Simulation summary

We ran PBEsol on HSE06 geometries on copper at the lanthanum position in A-lanthanum oxide (charge +2, spin 1, about C1 symmetry, nucleus: Cu with 4 O at 1.84 to 1.88 Å and 2 La at 3.21 to 3.22 Å, part of the defect, 3.66 Å from the atom with the most spin) (remark: not checked against measurements; a lower, rearranged state exists) and found that its quadrupole coupling eQVzz/h of ⁶³Cu is 52.1 MHz.